At the DFT (PBEsol) level, trigonal ordered Cd0.5Hg0.5S0.5Te0.5 (space group P3m1) (+2% (0001) biaxial strain) shows a perpendicular strain ε_⊥ along the (0001) normal of -1.616 %.
At the DFT (PBE) level, orthorhombic HfTi2Ni3Sn3 (space group Imm2) (-0.8% [001] uniaxial strain) shows a calculated minimum direct energy gap of 0.594 eV.
According to DFT (PBE), hexagonal LuYIr6B4 (space group P6/mmm) has a DOS near E_F (about ±0.4 eV) of 0.355 states/eV per atom.
At the rev-vdW-DF2 level, monoclinic Mn3GeO4 (space group Cm) (+2% [010] uniaxial strain) shows a DOS near E_F (about ±0.2 eV) of 0.455 states/eV per atom, a spin polarisation of the electronic states near the Fermi level of 2.50 %, a largest local magnetic moment (spin contribution) of 4.210 μB, a ΔE vs. the undeformed cell of 1.522 meV per atom and an axial stress under uniaxial loading (tensile positive) of 2.115 GPa.
According to optB88-vdW, tetragonal CaAgCoAs2 (space group I-4m2) has a DOS near E_F (about ±0.4 eV) of 0.725 states/eV per atom and a largest local magnetic moment (spin contribution) of 1.155 μB.
According to HSE06@PBE, an isolated sheet of boron phosphide (BP) has an EA of 4.0 eV.
At the Stillinger-Weber (force field) level, trigonal Cd4Zn2SeS5 (space group P3m1) shows an elastic stiffness c44 of 32.74 GPa, a Poisson's ratio ν_H in the Hill approximation of 0.278, a speed of sound (longitudinal, polycrystalline) of 5.015 km s⁻¹, a v_t (polycrystal) of 2.782 km s⁻¹ and a Debye temperature from elastic wave velocities of 322.6 K.
At the DFT (PBEsol) level, orthorhombic yttrium niobate (YNbO4) (space group Cmmm) shows a lowest optical phonon frequency at Γ (imaginary shown as negative) of -180.2 cm⁻¹.